Calculations on tricarbonyl(1,3-cyclohexadiene)ruthenium adsorbed on bare Cu2O(111) (coverage 0.81 per nm², reacted: split into RuC3O3 (on Cu and O) and C6H8 (on Cu), 4 Ru-C bonds opened) with HSE06-D3//r2SCAN+rVV10 (remark: not checked against measurements; other products may be lower) yield a reactive adsorption energy from the gas (negative if exothermic) of -1.85 eV. With PBEsol on r2SCAN geometries, we obtain for Mg solute atom at an Re lattice site near the I2 SF on (0001) of Re (rhenium) (space group P6_3/mmc, no. 194) (remark: not checked against measurements) a segregation energy at the site closest to the fault plane (negative = bound) of -0.165 eV. With RPBE//rev-vdW-DF2, we obtain for *SiCl3F → *SiCl2F + *Cl on the Co/Si-terminated CoSi2(110) facet an energy of the activated complex relative to the reactant in the gas phase of 0.99 eV. Calculations on a Ca_Al-V_Al pair in alpha-aluminum(III) oxide (space group R-3c, no. 167) (charge -3, spin 1/2, about C1 symmetry, nucleus: Al with 6 O at 1.79 to 1.99 Å, 1.79 Å from the atom with the most spin) with DD-PBE0 on HSE06 geometries (remark: the isotropic part lacks core polarization) yield an isotropic hyperfine parameter a for ²⁷Al of -19.6 MHz and an axial part b of the aluminum-27 hyperfine interaction (A∥ = A_iso + 2b) of 1.56 MHz. Calculations on a Ru atom (in C10H9Ru; bonded to 10 C, and to Pt of the surface) of the adsorbed product of the step RuCp2 → C10H9Ru* + H* (RuCp2 dissociates at a C-H bond of a ring) on p(2×2)-O/Pt(111) (0.25 ML, fcc hollow) (coverage 0.94 per nm²) with r2SCAN ΔSCF on r2SCAN+rVV10 geometries (remark: not checked against measurements; the program warned about the relaxation's electronic state; the product may have lower forms; less sure for a transition metal in a compound) yield a core-level Ru 3d5/2 binding-energy shift (relative to Ru bonded to 10 C in gaseous RuCp2, after adding the adsorbate-free surface's work function) of 0.62 eV, an initial-state part of the Ru 3d5/2 shift (relative to Ru bonded to 10 C in gaseous RuCp2, after adding the adsorbate-free surface's work function) of 3.32 eV and a final-state (screening) part of the Ru 3d5/2 shift (relative to Ru bonded to 10 C in gaseous RuCp2, after adding the adsorbate-free surface's work function) of -2.70 eV. With HSE06, we obtain for a near-interface Si vacancy in Si3N4/Si(111) (7.0 Å into the Si from interface 1, at a site bonded to 4 Si) (remark: one site in one model; this method missed its lab check) an effective correlation energy U for defect charge q = +1 of 0.03 eV and an effective correlation energy U for defect charge q = 0 of 0.89 eV. Calculations on monoclinic P21/c ZrO2 co-doped with Zn (6.25%) and W (6.25%) on the cation sublattice (stress-free, one quasi-random Zr28Zn2W2O64 cell) with r2SCAN+rVV10 (remark: not checked against measurements) yield an energy relative to the polar orthorhombic Pca2_1 phase of -28.5 meV per formula unit. With r2SCAN, we obtain for Cl_i in Nb2N (niobium subnitride) (space group P-31m, no. 162) (another low site, Cl next to 6 Nb and 1 N, host N displaced off the lattice sites, 2.07 Å from the nearest ideal Nb site) a Bader charge on Cl of -1.15 e and a volume of the Cl atom's Bader basin of 14.1 Å3. With harmonic transition-state theory on r2SCAN+rVV10//rev-vdW-DF2, we obtain for the reaction Ti(N(CH3)2)2Cl2* → Ti(N(CH3)2)2Cl* + Cl* on Al-terminated Al3Ti(110) precovered with 7.1 CH3 per nm² (1.4 nm² cell) (remark: the same calculation in rev-vdW-DF2 missed its lab check on clean surfaces' barriers; an adsorbed state may be short-lived; the layer has a lower arrangement that the search missed; the layer rearranges into a higher form than its reference, and a lower one may exist; the search may have missed a lower arrangement of the layer; the layer is metastable; only an estimate, as no saddle converged; may be too fast, as any rise to the separated fragments isn't counted) a log10(k_1/s⁻¹), forward step, T = 200 °C of 5.1, a log10(k_1/s⁻¹), forward step, T = 300 °C of 6.2 and a log10(k_1/s⁻¹), forward step, T = 400 °C of 7.0. With r2SCAN on HSE06 geometries, we obtain for B on Al's site next to Sc on Al's site in wurtzite AlN (space group P63mc) (charge -1, spin 1/2, about C1 symmetry, nucleus: Al with 4 N at 1.88 to 1.90 Å, 5.31 Å from the atom with the most spin) (remark: the isotropic part lacks core polarization) an isotropic hyperfine parameter a for ²⁷Al of 55.5 MHz and an axial part b of the aluminum-27 hyperfine interaction (A∥ = A_iso + 2b) of 2.09 MHz. Calculations on the Si(SiH3)3-H + HOCl reaction (aqueous Si-H oxidation, cluster model of Si) (3 further explicit waters, etchant at 1 mol/L, one-step oxidation) with r2SCAN-D4/SMD//B3LYP-D4 (remark: this method missed its lab check; the change with temperature is unreliable; another saddle is lower in this method; only the oxidant's O transfer was searched, and its Cl transfer may be much faster) yield a log10 of the reaction rate per bond in 1/s from the Eyring equation at 80 °C with 1 M etchant of -1.0. With HSE06 on r2SCAN geometries, we obtain for an O atom (bonded to 3 In and 1 Zn at 2.01 to 2.18 Å) in a-InGaZnO (In:Ga:Zn = 3:1:1) (defect-free, quenched sample 6) (remark: such values missed their lab check; a learned potential made the glass) a nuclear quadrupole coupling constant C_Q of ¹⁷O of -1.97 MHz. Calculations on the band of the symmetric Ru-C stretch of CH bonded to two C and Ru (mixed with the skeletal bend at Ru bonded to five C and N; one mode per cell) at the reacting site after the step N-H* + Ru(EtCp)(dmpd) → N-Ru(EtCp)* + Hdmpd (dmpd = 2,4-dimethylpentadienyl) on (0001)-oriented β-Si3N4 with 6.0 NH2 and 6.0 NH surface species per nm² (1.5 nm² cell) with PBEsol (remark: such values missed their lab check in r2SCAN+rVV10; the product may have lower forms; less sure, as it couples to atoms that were held) yield a band position (harmonic approximation) of 416 1/cm. With r2SCAN, we obtain for CdSe (space group P63mc) (wurtzite structure, in tension along [2-1-10], other stresses relaxed) a transverse strain perpendicular to the loading direction and to [0001] at 1% tensile strain of -0.5 %, a transverse strain perpendicular to the loading direction and to [0001] at 2.5% tensile strain of -1.2 %, a transverse strain perpendicular to the loading direction and to [0001] at 5% tensile strain of -2.6 %, a transverse strain perpendicular to the loading direction and to [0001] at 7.5% tensile strain of -4.1 %, a transverse strain perpendicular to the loading direction and to [0001] at 10% tensile strain of -5.6 % and a transverse strain perpendicular to the loading direction and to [0001] at 12.5% tensile strain of -7.2 %. Calculations on the aqueous-phase complexation reaction Sn(C2O4)(OH)2(H2O)2 + C2H2O4 ⇌ Sn(C2O4)2(H2O)2 + 2 H2O (ligand, in any protonation state: oxalate) with ωB97M-V/C-PCM//B3LYP-D4 with no outer waters (remark: not checked against measurements, and ωB97M-V/SMD's mean absolute error on binding constants is 9.3 log units) yield a log K_eq at 25 °C of -0.6. Calculations on an O atom (bonded to 2 In and 2 Zn; 3.16 Å from the defect) at interstitial H (charge +1; as a hydroxyl; nearest metals Zn at 2.4 Å, Zn at 2.5 Å, Zn at 2.6 Å, Zn at 2.7 Å and In at 2.7 Å) in amorphous oxide of In and Zn in the atomic ratio 1:2 with r2SCAN (remark: such values missed their lab check; a learned potential made the glass) yield a nuclear quadrupole coupling constant C_Q of ¹⁷O of 1.77 MHz and an electric-field-gradient (EFG) asymmetry η of 0.56. Calculations on one chlorine atom introduced into the amorphous W4N structure (mean over cells, at the most stable site) with r2SCAN (remark: a most stable site has a host atom moved to another place, and a lower one may have been missed; a learned potential made the glass) yield a distance from Cl to the nearest host atom of 2.39 Å and a coordination number of Cl of 7.3. Calculations on a substitutional H on an O site in amorphous indium gallium oxide (In/Ga = 1/2) (charge 0, with H bonded to Ga at 1.63 Å, In at 2.27 Å, and 2.63 Å from the nearest O) with r2SCAN (remark: a learned potential made the glass) yield a Bader charge of H of -0.41 e. With r2SCAN, we obtain for interfacial diffusion of C at the Cu(111)/W(110) coincidence interface (matched at 10:8 surface cells, rotated by 5.3°, W strained by -0.3% and -2.3%) (remark: this method missed its lab check; an idealized interface) a segregation energy from the energetically most favorable site in bulk copper (negative if exothermic) of -1.92 eV. With r2SCAN, we obtain for Pd_Nb substitutional defect in amorphous NbN (mean over sites) (remark: not checked against measurements; a learned potential made the glass) an E_f of the substitutional defect relative to bulk Pd and bulk Nb of 2.33 eV. Calculations on an initially uncovered monoclinic-phase WO3 (001) facet following adsorption of 1.8 HCl per square nanometre (1.08 nm² cell) with r2SCAN+rVV10 (remark: from a provisional projection) yield a back-bond strength as mean ICOHP before modification, W–O bonds that stay intact at surface W bonding to 1 added Cl of -6.62 eV and a mean ICOHP per intact W–O back bond in the modified surface, surface W carrying 1 added Cl of -6.86 eV. With LDA on r2SCAN+rVV10 geometries, we obtain for Mn on the Al site at the 180° domain boundary on the (11-20) plane in wurtzite AlN (the armchair inversion boundary, charge -1, one defect per 107 Å² of wall) (remark: not checked against measurements; uncorrected for its images' field, which can attract the wall) an E_b to the domain wall (positive if attractive) of 0.012 eV and a magnitude of the defect energy difference between the two domains of 0.000 eV. Calculations on a Ga atom (bonded to 4 O; 3.96 Å from the defect) at an O vacancy (charge 0; the missing O was bonded to 3 Ga; nearest metals Ga at 1.9 Å, Ga at 2.2 Å, Ga at 2.4 Å, Ga at 2.6 Å and Ga at 3.9 Å) in amorphous oxide of In and Ga in the atomic ratio 1:5 with r2SCAN (remark: not checked against measurements; a learned potential made the glass; with the core hole its sign may differ) yield an initial-state ΔBE(Ga 1s) vs. the Ga mean in the defect-free film of 0.24 eV and a defect-induced initial-state shift in the Ga 1s binding energy of the same atom of 0.11 eV. Calculations on the reaction Sc(Me-amd)Cp2(g) + 1/2 Si2H6(g) → ScSi(s) + 5/2 CpH(g) + 3/2 HCN(g) + 11/4 H2(g) + 1/4 N2(g) (Me-amd: N,N'-dimethylacetamidinate) with optB88-vdW//rev-vdW-DF2 (remark: this method missed its lab check, putting depositions too far uphill) yield a reaction energy without zero-point or thermal corrections of 5.91 eV, a free energy change of the reaction at 200 °C, 1 bar of each gas of 1.77 eV, a free energy change of the reaction at 300 °C, 1 bar of each gas of 1.03 eV and a free energy change of the reaction at 400 °C, 1 bar of each gas of 0.30 eV. Calculations on an isolated Os adatom on Ni(111) with RPBE yield a nearest-neighbour distance to Ni at the preferred adsorption site of 2.33 Å, a h_ad at the global-minimum site (zero at the clean surface's outermost atom) of 1.79 Å, a Bader charge q in the most favorable site of -0.11 e, a magnitude of the Hirshfeld atomic spin population N↑ − N↓ of the adatom at the minimum-energy site of 2.49 Bohr magnetons and a hcp-hollow energy minus fcc-hollow energy of -0.036 eV. Calculations on a Ga_Hf-H_i pair in ordered Hf0.5Zr0.5O2 (space group Pc, no. 7) (polar orthorhombic phase, Hf and Zr in alternate (001) planes, charge +1, spin 1/2, about C1 symmetry, nucleus: O with 2 Hf at 2.05 to 2.12 Å and 1 Zr at 2.16 Å, 4.86 Å from the atom with the most spin) with HSE06 (remark: a lower, rearranged state exists) yield an isotropic part of the ¹⁷O hyperfine tensor of -3.69 MHz, a ¹⁷O dipolar hyperfine coupling T (A∥ = a_iso + 2T) of -3.81 MHz, an electric quadrupole interaction constant eQV_zz/h of O-17 of 1.24 MHz, an EFG asymmetry (V_xx − V_yy)/V_zz of 0.57, a site spin magnetisation (Voronoi-cell integration) of 0.021 electrons and an integrated s spin density inside the atomic PAW sphere of 0.001 electrons. Calculations on thermal ALD of CuAl on Al/Cu-terminated η2-CuAl(001) (axes b < c < a) from Cu(P(CH3)3)Cp, then Al(C2H5)3 (doses: 10 Pa for 2 s then 100 Pa for 10 s, with 5 s purges) with a mean-field microkinetic model on optB88-vdW//rev-vdW-DF2 (worse than guessing on published processes) (remark: this model missed its lab check; the precursor already loosens a ligand as it lands; the model has no sink for the precursor's carbon, so any that stays limits growth; no growth of CuAl; that may be false, as this functional puts deposition too far uphill) yield a net GPC (Al, 100 °C) of 0.00 atoms/nm² and a net GPC (Cu, 100 °C) of 0.012 atoms/nm². With HSE06 ΔSCF on r2SCAN+rVV10 geometries, we obtain for a surface Ge atom (bonded to Si and 2 Ge, and to Mo of the adsorbate; 0.5 Å below the adsorbate-free surface's top heavy atom) beside reacted Mo(CO)6 (split into C5MoO5 (on Ge and Si) and CO (on Si)) on clean p(2×2)-reconstructed Si0.5Ge0.5(100) surface with asymmetric dimers (coverage 0.82 per nm²) (remark: its lab check passed, but had no case like this; one random arrangement of the alloy; a 3p hole stands in for the 3d one; other products may be lower) a Ge 3d5/2 core-level binding energy (CLBE, from the surface's pre-adsorption vacuum level, aligned to one measured peak) of 34.01 eV and a binding energy offset of the germanium 3d5/2 photoemission peak from the substrate's own peak of 0.07 eV. With r2SCAN+rVV10, we obtain for the ligand transfer F* + Ga(NMe2)3 → NMe2* + GaF(NMe2)2, which hands NMe2 to a top In atom (originally bonded to 3 O and 3 F) on fluorine-terminated bixbyite-type In2O3(111) with a F surface density of 3.4 nm⁻² (1.78 nm² cell) (remark: this method missed its lab check on barriers; a higher saddle may lie on the way; its electronic state is in doubt) a transition-state energy relative to the adsorbed products of 0.40 eV. Calculations on a loss peak (mostly the O-H stretch of hydrogen-bonded OH bonded to two Hf) in the infrared difference spectrum (after less before, reacting groups only, field normal to the surface, 20 cm-1 line width) of the step O-H* + SiCl4 → O-SiCl3* + HCl on hydroxylated monoclinic HfO2(-111), with 2.3 terminal OH and 2.3 bridging OH per nm² (1.3 nm² cell) with r2SCAN+rVV10 (remark: not checked against measurements; the product may have lower forms) yield a decrease in IR intensity per cell (single-line equivalent, matched by peak height) of 75 km/mol. Calculations on O on N's site with added H near the interface of Al2SiO5 on GaN(0001) (4.1 Å into the GaN from interface 1, the Ga face, (0001), of GaN against Al2SiO5) with HSE06 (remark: one site in one model; not checked against measurements) yield a H binding energy at fixed charge state q = +1 (free-atom reference, positive = bound) of -0.35 eV and an E_b vs. free H atom (E_F = E_c of GaN, > 0 if bound) of 1.58 eV. Calculations on Si_Ru substitutional defect in amorphous Ru72B28 (mean over sites) with RPBE on r2SCAN geometries (remark: the same calculation in r2SCAN missed its lab check; a learned potential made the glass; some hops end in hardly any well; other atoms move most in some hops; some hops differ from the host atom's; sites were chosen for an easy hop of the host's atom) yield a vacancy-mechanism activation energy referenced to Ru self-diffusion, ΔE_m − E_b with E_b positive for attraction of -0.01 eV.